Computed values

Ti(OiPr)4 adsorbed on chlorinated rutile TiO2(110), with 2.6 terminal Cl and 2.6 bridging Cl per nm², 0.44 intact molecules per nm² | r2SCAN+rVV10 (remark: partly dissociated, with a bond stretched by over 18%; a bond of the surface opens) | net Bader charge on the adsorbate 0.29 e | vacuum level shift on adsorption -0.88 eV